Computed values

We ran r2SCAN meta-GGA on CaGa2Se2Te2 (space group Cccm, no. 66) and found that its frequency of the lowest Γ-point optical mode (negative values denote imaginary frequencies) is 35.23 1/cm, its orientationally averaged electronic relative permittivity εr,∞ is 7.377 and its direction-averaged n(0) is 2.716.
When Ca2HgNAs (space group P4/mmm, no. 123) is calculated with PET-OMAD-S (machine-learned potential), the frequency of the lowest Γ-point optical mode (negative values denote imaginary frequencies) is -53.52 1/cm.